{"compound": "LiZnPS4", "space_group": "I-4", "system": "(100) surface", "method": "band alignment in G0W0 (on r²SCAN's bands)", "IP (G0W0, most stable surface) [eV]": 7.82, "G0W0 electron affinity [eV]": 3.26}
{"compound": "HfP2S6 (110) surface", "space_group": "Fdd2, orthorhombic", "method": "band alignment in G0W0 (on r²SCAN's bands)", "IP (G0W0, most stable surface) [eV]": 7.21, "G0W0 electron affinity [eV]": 3.53}